Crystal  Symmetry  System  Theory  Mean outward shift of the defect site's first shell of neighbours [Å]  Largest shift of a host atom [Å]
TaWMo2S8  Pm  neutral Mo vacancy (site 1 of 2), 24-atom cell  r2SCAN+rVV10  0.032  0.425
Cr2GaC  R-3m  neutral Ga_{Cr}, 28-atom supercell  PBEsol  0.037  0.173